Crystal, Case, Functional, Remark, Result
Pt(111) (clean surface), "reaction C2H3O2* + H2 → AcOH + H* at a full inhibitor layer of acetic acid (bound by AcOH → C2H3O2* + ½ H2; 7.2 per nm²), 10 Pa gas pressure, 1.67 nm² cell", transition-state theory on r²SCAN+rVV10, this method missed its lab check on layers' densities and losses, log10 of the reverse rate constant in s⁻¹ (250 °C) 6.0; Arrhenius activation energy of desorption of the gaseous product (250 °C) 0.57 eV; log10 of the prefactor of desorption of the gaseous product in s⁻¹ (250 °C) 16.8; log10 of the rate constant of desorption of the gaseous product in s⁻¹ (250 °C) 11.3; log10 of the reaction probability per collision (250 °C) -3.8
bare W(110), "reaction HfI4 → HfI4* (between the inhibitors) at a full inhibitor layer of (dimethylamino)trimethylsilane (bound by SiMe3(NMe2) → SiC5H14N* + ½ H2; 2.0 per nm²), 1.48 nm² cell, gas at 10 Pa", transition-state theory on rev-vdW-DF2//r²SCAN+rVV10, "not checked against measurements; from a constrained structure, not a true saddle; other bonds change too; the inhibitors move aside, over an unknown barrier; the top may be a constrained point on the way into the layer; with estimated vibrations", log10 of the reverse rate constant in s⁻¹ (250 °C) -8.5
"OH/H-terminated Si0.5Ge0.5(100) (Si-OH and Ge-H on every dimer, alternating from side to side along the row)", "reaction MoF6 → MoF6* (in which the surface's Si-Ge bond parts), 10 Pa gas pressure, 1.22 nm² cell", transition-state theory on rev-vdW-DF2//r²SCAN+rVV10, this method missed its lab check on sticking probabilities; a spin crossing wasn't calculated; its electronic state is in doubt; one random arrangement of the alloy; other bonds change too; the path was followed in a higher electronic state; with estimated vibrations, log10 of the reverse rate constant in s⁻¹ (250 °C) 0.1
"TiN (100), bare", "reaction C4H10O3P* + H2 → BuPO3H2 + H* at a full inhibitor layer of butylphosphonic acid (bound by BuPO3H2 → PC4H10O3* + ½ H2; 5.6 per nm²), 10 Pa gas pressure, 1.78 nm² cell", transition-state theory on r²SCAN+rVV10, this method missed its lab check on layers' densities and losses; a higher saddle may lie on the way, log10 of the reverse rate constant in s⁻¹ (250 °C) 10.5; log10 of the reaction probability per collision (250 °C) -32.7
Mo(110) (clean surface), "reaction CoCp(CO)2 → C7H4CoO2* + H* (by C-H scission; CoCp(CO)2 = dicarbonyl(cyclopentadienyl)cobalt), 10 Pa gas pressure, 1.12 nm² cell", transition-state theory on r²SCAN+rVV10, this method missed its lab check on sticking probabilities; with estimated vibrations, log10 of the reverse rate constant in s⁻¹ (250 °C) 5.5; log10 of the reaction probability per collision (250 °C) 0.0
amorphous HfO2 surface with an OH density of 6.7 nm⁻², "reaction [C2H5O]* + Hf(NEtMe)4 → NEtMe* + [C2H5O]Hf(NEtMe)3 (Hf(NEtMe)4 = tetrakis(ethylmethylamido)hafnium) at a full inhibitor layer of ethanol (bound by EtOH + OH* → C2H5O* + H2O; 5.9 per nm²), 10 Pa gas pressure, 1.19 nm² cell", transition-state theory on r²SCAN+rVV10, "not checked against measurements; from a constrained structure, not a true saddle; one patch of a glass that a learned potential made; with estimated vibrations", log10 of the reverse rate constant in s⁻¹ (250 °C) -7.9; log10 of the reaction probability per collision (250 °C) -30.7
"bare cubic TaN(100), distorted", "reaction MoCl5 → MoCl4* + Cl* at a full inhibitor layer of 3-hexyne (bound by hexyne → C6H9* + ½ H2; 3.2 per nm²), 1.54 nm² cell, gas at 10 Pa", transition-state theory on rev-vdW-DF2//r²SCAN+rVV10, "not checked against measurements; each molecule is taken to wait as the bound ion; from a constrained structure, not a true saddle; its electronic state is in doubt; the ideal slab's distortion is peculiar to this cell; the inhibitors move aside, over an unknown barrier; the top may be a constrained point on the way into the layer; with estimated vibrations", log10 of the reverse rate constant in s⁻¹ (400 °C) 11.0
Rh(111) (clean surface), "reaction RuO4 → RuO3* + O*, 10 Pa gas pressure, 0.99 nm² cell", transition-state theory on optB88-vdW//r²SCAN+rVV10, r2SCAN+rVV10 missed its lab check on sticking probabilities; a higher saddle may lie on the way; a lower path may exist; its electronic state is in doubt; r2SCAN+rVV10's magnetism here may be an artefact, log10 of the reverse rate constant in s⁻¹ (250 °C) 4.8; log10 of the reaction probability per collision (250 °C) 0.0
"hydroxylated monoclinic ZrO2(-111), with 4.5 bridging OH per nm²", "reaction O-H* + HfCp2Cl2 → O-Hf(C5H5)Cl2* + CpH (HfCp2Cl2 = dichlorobis(cyclopentadienyl)hafnium), 1.33 nm² cell, gas at 10 Pa", transition-state theory on ωB97M-V//r²SCAN+rVV10, r2SCAN+rVV10 missed its lab check on sticking probabilities; a higher saddle may lie on the way; a lower path may exist; other bonds change too, log10 of the reverse rate constant in s⁻¹ (250 °C) 7.8; log10 of the reaction probability per collision (250 °C) -0.8
hydroxyl-covered wurtzite ZnO(0001) (bridging OH coverage 5.6 nm⁻²), "reaction [C4H9S]* + MoO2Cl2 → Cl* + [C4H9S]MoO2Cl at a full inhibitor layer of butanethiol (bound by BuSH + OH* → C4H9S* + H2O; 5.5 per nm²), less one molecule per cell,, 10 Pa gas pressure, 1.44 nm² cell", transition-state theory on r²SCAN+rVV10, "not checked against measurements; from a constrained structure, not a true saddle; in the adsorbed product the ligand only bridges to the surface; other bonds change too; the polar slab has an unscreened field; the top may be a constrained point on the way into the layer; with estimated vibrations", log10 of the reverse rate constant in s⁻¹ (400 °C) 5.5
amorphous SiO2 surface with an OH density of 4.1 nm⁻², "reaction O-H* + NiCp2 → O-Ni(C5H5)* + CpH (NiCp2 = bis(cyclopentadienyl)nickel), 10 Pa gas pressure, 1.45 nm² cell", transition-state theory on optB88-vdW//r²SCAN+rVV10, r2SCAN+rVV10 missed its lab check on sticking probabilities; its electronic state is in doubt; one patch of a glass that a learned potential made; the reference surface relaxed to a lower form; the slab has a lower form, log10 of the reverse rate constant in s⁻¹ (250 °C) 7.3
Cu(111) (clean surface), "reaction [C2H3O2]* + HfCp2Me2 → Me* + [C2H3O2]Hf(C5H5)2Me* (HfCp2Me2 = bis(cyclopentadienyl)dimethylhafnium) at a full inhibitor layer of acetic acid (bound by AcOH → C2H3O2* + ½ H2; 6.7 per nm²), 10 Pa gas pressure, 1.48 nm² cell", transition-state theory on optB88-vdW//r²SCAN+rVV10, "not checked against measurements; a product has no bond to the surface, and might desorb; with estimated vibrations", log10 of the reverse rate constant in s⁻¹ (250 °C) -7.4
Co(0001) (clean surface), "reaction C4H10O3P* → C4H10O2P* + O* at a full inhibitor layer of butylphosphonic acid (bound by BuPO3H2 → PC4H10O3* + ½ H2; 5.4 per nm²), surface cell area 1.47 nm²", transition-state theory on r²SCAN+rVV10, this method missed its lab check on layers' densities and losses; the products may lie far above their lowest places; with estimated vibrations, log10 of the reverse rate constant in s⁻¹ (250 °C) 9.8
Ru(0001) (clean surface), "reaction RuO4 → RuO3* + O* at a full inhibitor layer of octylphosphonic acid (bound by OctPO3H2 → PC8H18O3* + ½ H2; 5.7 per nm²), less one molecule per cell,, 10 Pa gas pressure, 1.57 nm² cell", transition-state theory on optB88-vdW//r²SCAN+rVV10, "not checked against measurements; a structure isn't fully relaxed; from a constrained structure, not a true saddle; other bonds change too; the reference layer relaxed to a lower form; the top may be a constrained point on the way into the layer; with estimated vibrations", log10 of the reverse rate constant in s⁻¹ (250 °C) -2.1; log10 of the reaction probability per collision (250 °C) 0.0
amorphous Al2O3 with 7.2 F per nm², "reaction F* + MoCl5 → Cl* + MoFCl4, 1.11 nm² cell, gas at 10 Pa", transition-state theory on rev-vdW-DF2//r²SCAN+rVV10, this method missed its lab check on sticking probabilities; one patch of a glass that a learned potential made; other bonds change too; the slab has a lower form; with estimated vibrations, log10 of the reverse rate constant in s⁻¹ (250 °C) 9.3
"amorphous MoO3 with 4.1 OH per nm² (a model of molybdenum's native oxide), carrying the product of Mo(MeCp)(CO)2(NO) → Mo(MeCp)(CO)(NO)* + CO", "reaction Mo(MeCp)(CO)(NO)* + H2 → MoH(MeCp)(CO)(NO)* + H* (with that H on an atom that held the fragment, with further changes of bonds), 10 Pa gas pressure, 1.46 nm² cell", transition-state theory on rev-vdW-DF2//r²SCAN+rVV10, not checked against measurements; a spin crossing wasn't calculated; one patch of a glass that a learned potential made; other bonds change too; the precursor's own reaction is doubtful, log10 of the reverse rate constant in s⁻¹ (250 °C) 3.6
"native cobalt oxide, modelled as wurtzite CoO(0001) with 5.7 bridging OH/nm²", "reaction O-H* + Ru(tmm)(CO)3 → O-Ru(CO)3(tmm·H)* (Ru(tmm)(CO)3 = tricarbonyl(trimethylenemethane)ruthenium) at a full inhibitor layer of butanethiol (bound by BuSH + OH* → C4H9S* + H2O; 5.7 per nm²), less one molecule per cell,, 10 Pa gas pressure, 1.40 nm² cell", transition-state theory on HSE06-D3(BJ)//r²SCAN+rVV10, "not checked against measurements; a higher saddle may lie on the way; from a constrained structure, not a true saddle; other bonds change too; with estimated vibrations", log10 of the reverse rate constant in s⁻¹ (250 °C) -4.5
(0001) facet of hexagonal La2O3 bearing 10.0 hydroxyl (OH) groups per square nanometer, "reaction Ru(tmm)(CO)3 → RuC7H6O3* (in which the surface's O-H bond parts; Ru(tmm)(CO)3 = tricarbonyl(trimethylenemethane)ruthenium) at a full inhibitor layer of aniline (bound by aniline + OH* → C6H6N* + H2O; 3.3 per nm²), 10 Pa gas pressure, 1.20 nm² cell", transition-state theory on HSE06-D3(BJ)//r²SCAN+rVV10, "not checked against measurements; includes a rearrangement of the surface; other bonds change too; the inhibitors move aside, over an unknown barrier; the slab has a lower form; the surface has many forms, and lower ones may exist; with estimated vibrations", log10 of the reverse rate constant in s⁻¹ (250 °C) -3.9
Ir(111) (clean surface), "reaction Ru(EtCp)2 → C14H17Ru* + H* (by C-H scission; Ru(EtCp)2 = bis(ethylcyclopentadienyl)ruthenium), 10 Pa gas pressure, 1.02 nm² cell", transition-state theory on optB88-vdW//r²SCAN+rVV10, r2SCAN+rVV10 missed its lab check on sticking probabilities; a higher saddle may lie on the way; crowded by its periodic images; with estimated vibrations, log10 of the reverse rate constant in s⁻¹ (250 °C) 6.4; log10 of the reaction probability per collision (250 °C) 0.0
bare C54-TiSi2(001), "reaction C2H5O* + H2O → EtOH + OH* at a full inhibitor layer of ethanol (bound by EtOH → C2H5O* + H*; 5.1 per nm²), 1.57 nm² cell, gas at 10 Pa", transition-state theory on optB88-vdW//r²SCAN+rVV10, r2SCAN+rVV10 missed its lab check on layers' densities and losses; a barrierless path may exist; other bonds change too; the reference surface relaxed to a lower form; the saddle may be that of another motion; the slab has a lower form; the surface rearranged as it relaxed, log10 of the reverse rate constant in s⁻¹ (250 °C) 12.0
(0001)-oriented 4H-SiC whose topmost Si atoms each carry one chemisorbed H, "reaction Mo(PhEt)2 → Mo(PhEt)* + PhEt (Mo(PhEt)2 = bis(ethylbenzene)molybdenum), 10 Pa gas pressure, 0.98 nm² cell", transition-state theory on rev-vdW-DF2//r²SCAN+rVV10, this method missed its lab check on sticking probabilities; a lower path may exist; on the hexagonally stacked one of this polytype's two terraces, log10 of the reverse rate constant in s⁻¹ (250 °C) 9.5
"NiAl (110), bare", "reaction Ru(dmbd)(CO)3 → Ru(dmbd)(CO)2* + CO* (Ru(dmbd)(CO)3 = tricarbonyl(2,3-dimethylbutadiene)ruthenium), 10 Pa gas pressure, 0.92 nm² cell", transition-state theory on rev-vdW-DF2//r²SCAN+rVV10, this method missed its lab check on sticking probabilities; a higher saddle may lie on the way, log10 of the reverse rate constant in s⁻¹ (250 °C) 5.1
"Si(100)-(2×1), with one H on each dimer atom, carrying the product of Si-H* + Ru(EtCp)(dmpd) → Si-Ru(EtCp)* + Hdmpd", "reaction Ru(EtCp)* + H2 → RuH* + EtCpH, 1.18 nm² cell, gas at 10 Pa", transition-state theory on rev-vdW-DF2//r²SCAN+rVV10, not checked against measurements; other bonds change too; the reference surface relaxed to a lower form; the saddle may be that of another motion, log10 of the reverse rate constant in s⁻¹ (250 °C) 3.6